According to r2SCAN meta-GGA, a Zn atom (with a share of the trapped electrons; neighbours O at 1.97, 2.06 and 2.17 Å; nearest metal Zn at 2.51 Å; 3.75 Å from the defect) at interstitial H (charge -1; as a hydroxyl; nearest metals Zn at 2.3 Å, Zn at 2.3 Å, Zn at 2.6 Å, Zn at 2.7 Å and In at 2.8 Å) in amorphous InGaZnO_x (In/Ga/Zn molar ratio 1/3/6) (remark: a learned potential made the glass; metals trap two of the electrons, and in HSE06 such forms are almost never as stable as charge +1) has a gain of s electrons in the atom's sphere (relative to the same atom without the defect) of 0.11. At the HSE06 hybrid DFT level, the adjacent Nb_Mo–Cl_S complex in free-standing monolayer 2H-MoS2 (remark: not checked against measurements) shows a binding energy (positive if they attract) (between neutral defects) of 1.89 eV. At the HSE06 ΔSCF on r²SCAN+rVV10 geometries level, a surface Hf atom (bonded to 6 O, and to N of the adsorbate; 1.1 Å below the adsorbate-free surface's top heavy atom) beside reacted SiMe3(NHSiMe3) (split into C3H10NSi (on Hf) and C3H9Si (on O)) on clean (001) face of HfO2 in the monoclinic phase (at a coverage of 0.95/nm²) (remark: its lab check passed, but had no case like this; the surface is metastable, as it has a lower form; other products may be lower; less sure for a transition metal in a compound) shows a core-level Hf 4f7/2 binding-energy shift (relative to the substrate's own line) of -0.21 eV. At the r²SCAN on HSE06 geometries level, Ge_{Ga}–Ca_{Ga} in α-GaN (charge +1, spin 1/2, about C1 symmetry, nucleus: Ga with 4 N at 1.93 to 1.95 Å, 3.37 Å from the atom with the most spin) (remark: the isotropic part lacks core polarization; in a test radical the isotropic part was over 25% off the all-electron value) shows an isotropic ⁶⁹Ga hyperfine coupling a of -16.1 MHz and an axial ⁶⁹Ga hyperfine coupling b (A∥ = a + 2b) of 0.56 MHz. At the DFT (PBEsol) level, the band of the C-C stretch of CH3 bonded to C (mixed with the rock of CH3 bonded to C; the higher in wavenumber of 2 such; 2 modes per cell) at the reacting site after the step O-H* + Hf(NEtMe)4 → O-Hf(NEtMe)3* + HNEtMe on Si(100)-(2×1), with one OH and one H on each dimer, and every OH on the same side of the row (1.2 nm² cell) (remark: the product may have lower forms) shows a mean length of the stretching bonds of 1.522 Å. According to DFT-LDA, t-Hf0.5Zr0.5O2:Mg (P42/nmc) with 6.25% Mg on the cation sublattice and 3.12% charge-compensating V_O on the O sublattice (film constrained in plane to the (001) net of the polar phase, biaxially strained by +2%, own lowest-energy orientation, alloy modeled by one Hf15Zr15Mg2O62 SQS) (remark: the same calculation in r2SCAN+rVV10 missed its lab check; the tetragonal cell is distorted, and is tetragonal only on average) has an energy relative to the polar Pca21 film of 11.3 meV per formula unit. According to harmonic transition-state theory on rev-vdW-DF2, the elementary step Al(C2H5)3(ads) + CuCl(ads) → Al(C2H5)3Cl(ads) + Cu(ads) on η2-CuAl(001) (Al/Cu termination, axes b < c < a) (remark: this method missed its lab check on barriers; only an estimate, as no saddle converged) has a log10 of the forward rate constant in s⁻¹ (200 °C, per site at unit coverages) of 4.0, a log10 of the forward rate constant in s⁻¹ (300 °C, per site at unit coverages) of 5.4, a log10 of the forward rate constant in s⁻¹ (400 °C, per site at unit coverages) of 6.4 and a log10 of the backward rate constant in s⁻¹ (300 °C, per site at unit coverages) of 8.8. According to PBEsol on r²SCAN+rVV10 geometries, a free-standing (100) film of 8 cation layers cut from rock salt (Fm-3m) ZnO (2×2 cell, with 2 HF taken up on each face per 36 Å² cell) (remark: not checked against measurements; sensitive to the arrangement of H) has a magnitude of the difference between its faces' vacuum levels of 0.01 eV. According to RPBE, a regular Al-O bond near the interface of Al2O3 on Si(001) (1.8 Å into the amorphous Al2O3 from interface 1, the upper (001) face of Si against Al2O3, total charge 0, reaction: Al-O + H2O → Al-OH + H-O) (remark: one path at one site in one model; an end point may not be fully relaxed; more than one step, with one saddle converged; not checked against measurements) has an energy of the transition state relative to the neutral site alone and H2O in the gas of 1.23 eV. At the RPBE on rescaled r²SCAN geometries level, H trapped at a vacancy of Si in cubic CoSi (P213, #198) (Si vacancy creation plus H insertion beside 3 Co, chemical potentials set by H2 gas and pure silicon) (remark: not checked against measurements) shows a solution energy (without zero-point energy) of 2.20 eV and a solution energy (with zero-point energy from r2SCAN) of 2.26 eV. According to r2SCAN meta-GGA, an O atom (bonded to 1 Ga and 2 Zn; 2.22 Å from the defect) at interstitial H (charge +1; as a hydroxyl; nearest metals Zn at 2.5 Å, Ga at 2.5 Å, Zn at 2.6 Å, Zn at 2.9 Å and Zn at 3.1 Å) in amorphous Ga-Zn mixed oxide with a molar Ga-to-Zn ratio of 1:2 (remark: such values missed their lab check; a learned potential made the glass) has a quadrupole coupling C_Q of ¹⁷O of -4.16 MHz and a field-gradient asymmetry η of 0.77. At the optB88-vdW on rev-vdW-DF2 geometries level, an ordered monolayer of the phosphonic acid C11H26NO3P (R-PO(OH)2 → RPO3H* + H*, R = 11-aminoundecyl, H* on a surface anion) on bare rutile TiO2(110) (remark: not checked against measurements; sensitive to the slab's thickness; a small difference, which magnifies errors; at one density or more, not every molecule is bonded to the surface; at one density or more, protons moved, so the layer isn't quite the equation's product) shows a reaction energy per added molecule (on going from 3.49 to 5.23 per nm², negative if favourable) of -2.4 eV. According to HSE06 on r²SCAN geometries, the recoil ejection of ZnF from the surface of rearranged form of amorphous InGaZnO4 with OH, then modified (added HF: 5.2 per nm²) (kick along the outward normal to the group ZnF as a whole with ligands that it shared with its neighbours, which has 3 Zn-O, 1 Zn-F and 1 F-Zn bonds to the surface and whose Zn lies 3.80 Å below the highest atom, 1.16 nm² cell at 0 K) (remark: not checked against measurements; a learned potential made the glass) has a frozen-atom removal energy (to take neutral ZnF far away with every atom frozen) of 8.46 eV. According to r²SCAN ΔSCF, a Ga atom (with a share of the trapped electrons; neighbours O at 1.84, 1.90 and 2.18 Å; H at 1.84 Å; nearest metal Ga at 2.38 Å; 1.49 Å from the defect) at an O vacancy holding one H (charge -1; as H on metal; the missing O was bonded to 2 Ga and 1 Zn; nearest metals Ga at 1.5 Å, Ga at 1.7 Å, Zn at 2.3 Å, Ga at 3.2 Å and Ga at 3.3 Å) in amorphous In-Ga-Zn oxide (In:Ga:Zn = 1:3:2) (remark: not checked against measurements; a learned potential made the glass; metals trap two of the electrons, and in HSE06 such forms are almost never as stable as charge +1; without the cell's charged background, about 0.2 eV higher per unit of positive charge) has a core-level Ga 2p binding-energy shift (relative to its element's mean in the defect-free film) of -0.56 eV. At the DD-RSH-CAM level, Nb_{Sb} in stibnite S3Sb2 (at the 4c position, 5 × S at ⟨d⟩ = 2.70 Å) shows a distance from the Nb atom to its nearest neighbour, S (charge -2) of 2.39 Å, a displacement of the Nb atom from the lattice site (charge -2) of 0.20 Å, a distance from the Nb atom to its nearest neighbour, S (charge -4) of 2.42 Å and a displacement of the Nb atom from the lattice site (charge -4) of 0.30 Å. At the HSE06 hybrid DFT level, v_{P}–Cd_{Ga} in 3C-GaP (charge +1, spin 1/2, about Cs symmetry, nucleus: Ga with 3 P at 2.32 Å, with the most spin, mean of 2 alike) (remark: this charge is never the stable one; the isotropic part lacks core polarization) shows an isotropic ⁶⁹Ga hyperfine coupling a of 86.9 MHz and an axial ⁶⁹Ga hyperfine coupling b (A∥ = a + 2b) of 33.3 MHz. According to r²SCAN+rVV10, the reaction Ga-O + H2S → Ga-SH + H-O of one molecule with one Ga-O bond in Ga2O3 (amorphous) (for cleavage of one 1.79 Å bond chosen for its low transition- and final-state energies, with attack on Ga bound to 4 O and the leaving O bridging 2 Ga at 103°) (remark: a learned potential made the glass) has a zero-point correction to the energy of the molecule beside the bond before it reacts (relative to the free gas and the empty glass) of 0.07 eV. At the rev-vdW-DF2//r²SCAN+rVV10 level, the reaction O-SiHCl2* + H2O2 → O-SiHCl(OOH)* + HCl (co-reactant's ligand exchange; following O-H* + SiHCl3 → O-SiHCl2* + HCl; the grafted Si is bonded to one O of the surface) on α-cristobalite SiO2(101) surface with 4.9 single silanol groups/nm² (periodic cell with a 1.63 nm² cross section) (remark: not checked against measurements) shows an adsorption energy before reaction (negative if bound) of -0.62 eV, a reaction energy (from the separated reactants to the separated products) of -0.13 eV, a reaction energy (from the separated reactants to the separated products, at the best site found) of -0.28 eV, a reaction energy (from the separated reactants to the adsorbed products, before desorption) of -0.48 eV and a desorption energy of the gaseous product of 0.35 eV. According to HSE06-D3(BJ)//r²SCAN+rVV10, the reaction SiH2Cl2(g) + Cl* → H* + SiHCl3(g) (exchange with a surface group; the two bonds swap partners) at a surface Sn atom next to Ge on Cl-covered Ge(001)-2×1 (2.56 nm² cell) (remark: not checked against measurements) has an activation barrier (from the adsorbed state) of 1.23 eV, a transition-state energy (relative to the separated reactants) of 0.89 eV, a reverse barrier (from the adsorbed products) of 1.42 eV and an overall barrier (largest rise from any state to a later one, desorption included) of 1.23 eV. At the HSE06 on r²SCAN geometries level, an O atom (bonded to 2 Ga and 1 Zn at 1.83 to 2.06 Å) in amorphous Ga-Zn mixed oxide with a molar Ga-to-Zn ratio of 1:1 (defect-free, melt-quenched sample 6) (remark: such values missed their lab check; a learned potential made the glass) shows a quadrupole coupling C_Q of ¹⁷O of 5.43 MHz. According to HISS, Al_{i} in wurtzite AlN (net spin moment: 1 μB for charge 0, 0 μB for charge -1, metastable defect configuration for charge -1) (remark: such barriers missed their lab check, and real ones can be far lower) has a classical capture barrier from the configuration-coordinate curves (electron capture at charge 0) of 0.00 eV and a Marcus capture barrier (electron capture at charge 0) of 0.01 eV. According to RPBE, a C dangling bond (backed by three Si) near the interface of SiO2 on the polar faces of 4H-SiC (0.8 Å into the 4H-SiC from interface 2, the C face, (000-1), of 4H-SiC against SiO2, total charge 0, reaction: C• + H2S → C-SH + H) (remark: one path at one site in one model; the bonds that change differ from those named; not checked against measurements) has an energy of the initial state relative to the neutral dangling bond alone and H2S in the gas of 1.23 eV and an energy of the transition state relative to the neutral dangling bond alone and H2S in the gas of 3.51 eV. At the r2SCAN meta-GGA level, Au on Ba's site in rhombohedral BaTiO3 (R3m) shows a distance from the Au atom to its nearest neighbour, O (charge -1) of 2.58 Å and a displacement of the Au atom from the lattice site (charge -1) of 0.28 Å. At the HISS level, interstitial In near the interface of amorphous HfO2 on amorphous InGaZn4O7 (6.0 Å into the amorphous HfO2 from interface 1, bonded to 6 O at charge +3, bonded to 1 Hf + 3 O at charge +1) (remark: one site in one model; one charge is only metastable; the same calculation in HSE06 missed its lab check) shows a transition level above valence band of amorphous InGaZn4O7 (+3/+1) of 4.33 eV. At the r2SCAN meta-GGA level, an In atom (bonded to 5 O; 2.55 Å from the defect) at interstitial H (charge -1; as a hydroxyl; nearest metals Ga at 2.4 Å, In at 2.4 Å, In at 2.5 Å, In at 2.7 Å and In at 3.5 Å) in amorphous In-Ga mixed oxide with a molar In-to-Ga ratio of 3:1 (remark: not checked against measurements; a learned potential made the glass; metals trap two of the electrons, and in HSE06 such forms are almost never as stable as charge +1; includes a lasting rearrangement of the glass; without the cell's charged background, about 0.2 eV higher per unit of positive charge; with the core hole its sign may differ) shows an initial-state In 1s binding-energy shift (relative to its element's mean in the defect-free film) of 0.69 eV and an initial-state In 1s binding-energy shift (relative to the same atom without the defect) of 0.42 eV. At the transition-state theory with Eckart tunneling on ωB97M-V//ωB97X-D3(BJ) level, the formation of IrH(CH2CHCH2)(CH3)(CO)2 from Ir(CH2CHCH2)(CO)2 and CH4 by gas-phase oxidative addition (remark: this method missed its lab check on rates; may be far slower at low pressure) shows a log10 of the rate constant in cm³ molecule⁻¹ s⁻¹ (100 °C, high-pressure limit) of -31.1, a log10 of the rate constant in cm³ molecule⁻¹ s⁻¹ (200 °C, high-pressure limit) of -27.3, a log10 of the rate constant in cm³ molecule⁻¹ s⁻¹ (300 °C, high-pressure limit) of -24.8 and a log10 of the rate constant in cm³ molecule⁻¹ s⁻¹ (400 °C, high-pressure limit) of -22.9. According to r2SCAN meta-GGA, F_{i} in hexagonal AlCTa2 (P63/mmc, #194) (energetically preferred site, F with 3 Al and 2 Ta neighbors, HF as the F source, H2 released) (remark: not checked against measurements) has a solution energy (without zero-point energy) of 0.45 eV and a solution energy (with zero-point energy) of 0.37 eV. According to PBEsol on r²SCAN geometries, Ag migration by the vacancy mechanism in NbSi2 (P6222) (on Si's site, paired with a vacancy of Si) (remark: the same calculation in r2SCAN missed its lab check) has an activation energy of diffusion at a fixed vacancy concentration of 0.74 eV. According to DFT (PBEsol), AlP (F-43m) (in tension along [100], other stresses relaxed) has a true tensile stress (at 1% tensile strain) of 0.85 GPa, a true tensile stress (at 2.5% tensile strain) of 2.20 GPa, a true tensile stress (at 5% tensile strain) of 4.64 GPa, a true tensile stress (at 7.5% tensile strain) of 7.27 GPa, a true tensile stress (at 10% tensile strain) of 10.0 GPa and a true tensile stress (at 12.5% tensile strain) of 12.9 GPa. At the r²SCAN-D4//ωB97X-D3(BJ) level, W(CH3)3Cl3 + Al(CH3)3 → W(CH3)4Cl2 + Al(CH3)2Cl (gas-phase ligand exchange) (remark: not checked against measurements) shows a reaction enthalpy at 298 K of -54.0 kJ/mol. According to r²SCAN+rVV10//rev-vdW-DF2, Ni(dmap)2 adsorbed on Ni/Si-terminated NiSi(111) precovered with 2.6 Si per nm² (1.54 nm² cell, dmap: 1-dimethylamino-2-propoxide) (remark: the same calculation in rev-vdW-DF2 missed its lab check on clean surfaces; an adsorbed state may be short-lived; the clean surface was searched harder than the layer; it binds differently on the clean surface) has a change in adsorption energy from the clean surface (positive if weaker) of 3.02 eV. According to ωB97M-V//ωB97X-D3(BJ), the protonolysis reaction GaH(CH3)2(g) + H2(g) → GaH2(CH3)(g) + CH4(g) (remark: this method missed its lab check on activation energies) has an activation enthalpy at 298 K (from separated reactants, singlet path) of 134.8 kJ/mol.